Compound & Symmetry & Method & ΔE$_f$ [eV atom⁻¹] & lab value \\
\hline
DyCuAs$_2$ & P4/nmm & DFT (r2SCAN) & -0.95 & - \\
ZnTiF$_6$ & R$\bar{3}$ & r2SCAN+rVV10 & -3.31 & - \\
KPtSb & P63/mmc & r2SCAN+rVV10 & -0.41 & - \\
tetragonal TaO(PO$_4$) & - & r2SCAN+rVV10 & -2.83 & - \\
InAlTeO6 & P312 & DFT (r2SCAN) & -1.97 & - \\
NbPtAu & I4mm & DFT (r2SCAN) & -0.43 & - \\
PbHgF$_6$ & R$\bar{3}$ & DFT (r2SCAN) & -1.90 & - \\
CdAlAsSe & R3m & r2SCAN+rVV10 & -0.66 & - \\
YNi & Pm$\bar{3}$m & DFT (r2SCAN) & -0.31 & - \\
YAlO$_3$ & Pnma & r2SCAN+rVV10 & -3.71 & formation enthalpy = -1813.4 kJ/mol (perovskite, 298 K) \\
LaNiSbO$_6$ & P312 & r2SCAN+rVV10 & -2.08 & - \\
Ba$_2$CuO$_2$Br & R$\bar{3}$m & r2SCAN+rVV10 & -2.28 & - \\